DFT results

At the mBEEF level, La substituting for Ba in Ba3Mg4Zn4 (I-42m) (1 in 9) (remark: doubtful: it includes the strain energy of another functional's geometry) shows a substitution energy E_sub of -0.06 eV.
At the HSE06 hybrid DFT level, Pb2Sb2O4ICl (Amm2) shows a ΘD (elastic) of 201.2 K.
At the HSE06 hybrid DFT level, the point defect B_Al (site 1 of 2) in InAl2As3 (Cc) (1 in 12) shows a substitution energy E_sub of 2.26 eV.
At the HSE06 hybrid DFT level, the point defect Cd_In (site 1 of 2) in InSnSb (R3m) (1 in 8) shows a near-Fermi-level density of states (DOS, window half-width ≈ 0.4 eV) of 0.339 states/eV per atom.
According to r2SCAN meta-GGA, the ordered Hf0.2Ti0.8C (001) surface (I4/m) (8.7 Å film) has a mean distance to the closest neighbouring atom of 2.132 angstrom, a film thickness measured between the outermost atomic centers of 6.660 angstrom and a smallest interatomic separation of 2.092 angstrom.
According to r2SCAN meta-GGA, a neutral Ta-on-Zr antisite in a sheet of Zr2TaSe6 (36-atom cell, from the pure elements) has a defect formation energy of 2.03 eV.
According to HSE06 hybrid DFT, the BaCoTaO5 (010) surface (C2/c) (9.5 Å film) has an IP of 6.25 eV.
According to HSE06 hybrid DFT, the point defect Va_Al^× (next to 8 Al, 1 Mo and 3 Ta) in TaMoCuAl8 (Cm) (33-atom cell, from the pure elements) (remark: doubtful: it includes the strain energy of another functional's geometry) has a defect formation energy of 2.45 eV.
At the DFT (PBEsol) level, the point defect In_Ge (site 12 of 12) in ordered Sn0.0625Ge0.75Si0.1875 (Pm) (1 in 24) shows a substitution energy E_sub of 0.76 eV.
In the lab, SrRuO3 (perovskite, Pnma) shows an ordered moment of 1.4 μB (for Ru, neutron diffraction). At the DFT (PBEsol) level, SrRuO3 (Imma) shows a near-Fermi-level density of states (DOS, window half-width ≈ 0.4 eV) of 0.536 states/eV per atom, a spin polarisation in the vicinity of the Fermi level of -15.66 % and a maximum local spin moment of 1.221 μB.
At the HISS level, the SrPt2CuGa (100) surface (I-4m2) (6.3 Å film) (remark: doubtful) shows a work function Φ of 3.66 eV.
At the r2SCAN meta-GGA level, the point defect K_Cs in Cs2AsBr5 (I4mm) (1 in 8) shows a lattice constant a of 8.054 angstrom, a c lattice constant of 9.772 angstrom, a ⟨d⟩ from the doped site to its 10 NNs of 3.723 angstrom and a ΔV_atom/V_atom of -1.669 %.
At the rVV10+SOC level, a sheet of HoSI (Pmmn) (1 layer) shows a work function Φ of 6.18 eV.
According to PET-MAD-S 1.6 (machine-learned potential), La2GaAl2Si3 (Pm) has a ΔHf of -0.51 eV per atom.
At the r2SCAN meta-GGA level, a neutral S vacancy (site 2 of 8) in WTiMo2S8 (P3m1) (36-atom cell) shows a near-Fermi-level density of states (DOS, window half-width ≈ 0.4 eV) of 0.181 states/eV per atom.
According to HSEsol, the (010) surface of NbCoAl (Pnma) (3.9 Å film) has a near-Fermi-level density of states (DOS, window half-width ≈ 0.2 eV) of 0.397 states/eV per atom.
According to HSE06 hybrid DFT, Ba2CaPbTi4O12 (Fmm2) has a ΔHf of -3.01 eV per atom.
According to HISS, the CoGa2 (001) surface (Cmcm) (6.9 Å film) (remark: doubtful: it includes the strain energy of another functional's geometry) has a surface formation energy of 1.45 J/m².
At the DFT (PBEsol) level, the point defect Va_Sc^× (next to 8 Pd and 6 Sc) in Sc4IrPd3 (P4/mmm) (32-atom cell) shows a near-Fermi-level density of states (DOS, window half-width ≈ 0.4 eV) of 0.622 states/eV per atom.
According to BEEF-vdW, a neutral Mg vacancy (next to 1 Ag, 4 Au, 6 Mg and 3 Rh) in Mg4RhAu2Ag (R-3m) (32-atom cell) has a near-Fermi-level density of states (DOS, window half-width ≈ 0.4 eV) of 0.354 states/eV per atom.
According to DFT-LDA, Sb substituting for Si in TiRuSi (Pnma) (12.5% Sb) has a near-Fermi-level density of states (DOS, window half-width ≈ 0.4 eV) of 0.597 states/eV per atom.
According to r2SCAN+D3(BJ), the point defect C_N in Zr3GaN (Cmcm) (1 in 6) has a near-Fermi-level density of states (DOS, window half-width ≈ 0.4 eV) of 0.556 states/eV per atom.
According to MACE-MPA-0 (machine-learned potential), Pb4S2SeTe (R-3m) has a ΔHf of -0.51 eV per atom.
At the r2SCAN meta-GGA level, the point defect Zn_Ni in Ni2GaSi (P4/mmm) (1 in 16) shows a substitution energy E_sub of 2.24 eV.